compound; space group; method; net magnetic moment [μB/atom]
LuTiF₆; Fm-3m; DFT (r2SCAN); 0.00
KSr₄O₄F; I4/m; HSEsol; 0.00